formula, symmetry, case, theory, remark, formation energy [eV]
YAgSeTe, Cmm2, "neutral Se monovacancy, pure-element reservoirs, 32-atom supercell", r²SCAN, -, 3.0
BaIrRhB2, I-4m2, "neutral Ir interstitial, pure-element reservoirs, 25-atom supercell", HSE06, doubtful: it includes the strain energy of another functional's geometry, 0.0
Hf3Ti7Ga3Sb3, P-62m, "neutral Ti antisite on the Sb site, pure-element reservoirs, 32-atom supercell", TM, doubtful: it includes the strain energy of another functional's geometry, 2.3
V11Fe, C2/m, "neutral vanadium monovacancy (site 2 of 5), in the iron-rich limit, using a cell of 24 atoms", optB88-vdW, doubtful: it includes the strain energy of another functional's geometry, 2.5